DFT results

When AuGeSiP3 (Cm) is calculated with r2SCAN meta-GGA, the main component Vzz of the EFG tensor at Au is -4.77 ×10²¹ V/m², the quadrupole asymmetry parameter for gold is 0.48, the magnitude of e²qQ/h at the Au site is 63.1 MHz and the highest nuclear quadrupole resonance frequency of gold is 32.7 MHz.

We ran r2SCAN meta-GGA on 197Au Mössbauer spectroscopy of lanthanum silver gold silicide La₂AgAuSi₂ (P6̄m2) and found that its quadrupole splitting ΔEQ of Au is 5.13 mm/s, its main component Vzz of the EFG tensor at Au is 48.4 ×10²¹ V/m² and its quadrupole asymmetry parameter for gold is 0.00.

We ran r2SCAN meta-GGA on intermetallic Ca₂LaAu (Pnma) and found that its quadrupole asymmetry parameter for calcium is 0.52 and its quadrupole asymmetry parameter for lanthanum is 0.08.

We ran r2SCAN meta-GGA on intermetallic Rh₅PtGa₄ (P4/mmm) and found that its shear modulus μ is 81.5 GPa, its modulus of elasticity in tension is 217 GPa, its ν is 0.33, its mass per unit volume is 11.9 g/cm³, its incompressibility K is 217 GPa and its universal elastic anisotropy index is 0.24.

We ran r2SCAN meta-GGA on the 197Au Mössbauer spectrum of YAu3 (P63/mmc) and found that its quadrupole splitting ΔEQ of Au is -0.99 mm/s, its main component Vzz of the EFG tensor at Au is -8.88 ×10²¹ V/m² and its quadrupole asymmetry parameter for gold is 0.53.

We ran r2SCAN with HSE06 band edges on the O_N defect in Zn₂AlO₂N (Cmc2₁) (in equilibrium with the phases into which the crystal would decompose) (remark: further charges may be stable) and found that its energy of formation for net charge 0 with the electron chemical potential at the VBM is 1.09 eV.

We ran r2SCAN meta-GGA on intermetallic CrAuAl₂ (P4/mmm) and found that its magnitude of e²qQ/h at the Au site is 215 MHz and its highest nuclear quadrupole resonance frequency of gold is 108 MHz.

We ran r2SCAN meta-GGA on 119Sn Mössbauer spectroscopy of lanthanum tin germanide La₅SnGe₂ (I4/mcm) and found that its Sn isomer shift relative to CaSnO₃ or SnO₂ is 1.81 mm/s, its quadrupole splitting ΔEQ of Sn is 0.10 mm/s, its main component Vzz of the EFG tensor at Sn is -1.16 ×10²¹ V/m² and its quadrupole asymmetry parameter for tin is 0.00.

We ran revPBE+D3 on zirconium(III) chloride (P6₃/mcm) and found that its ΔEf is -1.86 eV per atom. In the lab, ZrCl3 (trigonal, P-3m1) shows a formation enthalpy of -714.2 kJ/mol (298 K).

When YBiS3 (P21/m) is calculated with r2SCAN+rVV10 and r2SCAN, the h⁺ polaron eff. mass is 1.1 m₀.

When the copper cadmium gallium sulfide CuCdGaS₃ (Cm) is calculated with r2SCAN meta-GGA, the Cu rms displacement from equilibrium along a, ⟨u_a²⟩^(1/2), at 298 K is 0.138 Å, the root mean square displacement (RMSD) of Cu along the crystallographic b axis at 298 K is 0.122 Å, the rms displacement of Cu along c at 298 K is 0.133 Å, the Cd rms displacement from equilibrium along a, ⟨u_a²⟩^(1/2), at 298 K is 0.118 Å, the root mean square displacement (RMSD) of Cd along the crystallographic b axis at 298 K is 0.124 Å and the rms displacement of Cd along c at 298 K is 0.119 Å.

We ran r2SCAN+U shifted to the HSE06 gap on the silver nickel gallium fluoride Ag₂NiGaF₈ (P2/m) and found that its ideal PCE at 0.5 μm absorber thickness (direct transitions only) is 9.7 %.

When the 193Ir Mössbauer spectrum of BaIrAl (Pnma) is calculated with r2SCAN meta-GGA, the quadrupole splitting ΔEQ of Ir is -1.68 mm/s, the main component Vzz of the EFG tensor at Ir is -9.68 ×10²¹ V/m² and the quadrupole asymmetry parameter for iridium is 0.89.

We ran r2SCAN with HSE06 band edges on Cl on O's site in Ca2Pt3O8 (R-3m) (site 6c at 0 0 0.1) (remark: further charges may be stable) and found that its zero-phonon energy for electron capture at a centre of charge +1 is 1.77 eV, its reorganization energy for electron capture by the q = +1 defect is 0.76 eV, its mean phonon energy Eph for capture of an electron by the +1 charge state is 35 meV, its lower bound on the HR factor for electron capture at charge +1 is 21.6, its classical energy barrier to non-radiative electron capture by the defect in charge state +1 is 0.34 eV and its PL band maximum ħω_max for radiative capture of a CBM electron in charge state +1 is 1.01 eV.

We ran r2SCAN meta-GGA on GdCrOS2 (C2/m) and found that its spin-wave velocity along the slowest direction is 0.41 km s⁻¹.

When intermetallic Sc₅CoCu₄ (P4/mmm) is calculated with r2SCAN with spin–orbit coupling, the MAE per unit volume is -0.026 MJ/m³ and the anisotropy energy E_ani is -0.027 meV per magnetic atom.

We ran HSE06 hybrid DFT on a Mg_Al-Vac_Al pair in rhombohedral lanthanum aluminum oxide (remark: the host may rearrange around Mg_Al–v_Al(0); a level of Mg_Al–v_Al may be missing) and found that its metastable donor level (+1/0) above Ev is 0.06 eV, its metastable donor level (+1/0) below Ec is 5.40 eV, its metastable acceptor level (0/−1) above Ev is 1.41 eV and its metastable acceptor level (0/−1) below Ec is 4.06 eV.

We ran HSE06 hybrid DFT on B on Sn's site in BaGaSnH (P3m1) and found that its acceptor level (0/−1) above Ev is 0.18 eV and its acceptor level (0/−1) below Ec is 0.64 eV.

When the barium europium platinum oxide Ba₂EuPtO₆ (Fm3̄m) is calculated with HSE06 hybrid DFT, the calculated Eg is 0.33 eV.

We ran r2SCAN+rVV10 on the gold hafnium bromide Au₂HfBr₆ (C2/c) and found that its main component Vzz of the EFG tensor at Au is -30.4 ×10²¹ V/m², its quadrupole asymmetry parameter for gold is 0.26, its magnitude of e²qQ/h at the Au site is 402 MHz, its highest nuclear quadrupole resonance frequency of gold is 203 MHz and its quadrupole asymmetry parameter for hafnium is 0.13.

We ran r2SCAN+rVV10 on GeNbSe₄ (P2₁) and found that its in-plane effective electron mass m*e,∥ is 0.40 m₀, its electron effective mass mn* (density of states) is 0.77 m₀, its conduction-band effective DOS at 300 K is 1.7e+19 cm^-3, its energy separation between the two lowest conduction bands is 0.06 eV, its effective mass of holes is 4.7 m₀ and its in-plane hole mass is 4.9 m₀.

We ran r2SCAN with spin–orbit coupling on V₄OF₁₁ (P1) and found that its MAE per unit volume is 0.029 MJ/m³ and its anisotropy energy E_ani is 0.0091 meV per magnetic atom.

When mobile holes (h⁺) in LaTiSbO₆ (P312) is calculated with HSE06 with spin–orbit coupling (remark: The holes are so heavy that they may hop rather than move in bands, which the calculation assumes), the absolute Seebeck coefficient S(T = 300 K) at doping level N = 1e+18 cm⁻³ is 800 μV/K, the absolute Seebeck coefficient S(T = 300 K) at doping level N = 1e+19 cm⁻³ is 602 μV/K, the absolute Seebeck coefficient S(T = 300 K) at doping level N = 1e+20 cm⁻³ is 404 μV/K and the absolute Seebeck coefficient S(T = 300 K) at doping level N = 1e+21 cm⁻³ is 210 μV/K.

We ran r2SCAN meta-GGA on the 197Au Mössbauer spectrum of Ca3AuAl3 (C2/m) and found that its quadrupole splitting ΔEQ of Au is 1.81 mm/s, its main component Vzz of the EFG tensor at Au is 17.0 ×10²¹ V/m² and its quadrupole asymmetry parameter for gold is 0.11.